We ran r2SCAN meta-GGA on monoclinic CaGe2O5 and found that its threshold energy for strong absorption (10 per micrometer) is 5.049 eV, its reflectance at 589 nm is 9.728 %, its n at 589 nm is 1.907, its k at 589 nm is 0.000, its n at 193 nm is 2.176 and its k at 193 nm is 0.381.